{"formula": "bare (-111) surface of monoclinic HfO2", "case": "surface Hf atom (bonded to 6 O, and to F of the adsorbate; 0.8 Å below the adsorbate-free surface's top heavy atom) beside reacted ClF3 (split into ClF (on O) and 2 × F (on Hf)), adsorption density 0.76 nm⁻²", "xc": "HSE06 ΔSCF on r²SCAN+rVV10 geometries", "remark": "its lab check passed, but had no case like this; its calibration, in a metal, may not carry over; other products may be lower; less sure for a transition metal in a compound", "core-level Hf 4f7/2 binding energy (from the vacuum level of the adsorbate-free surface, calibrated to one measured line) [eV]": 21.51}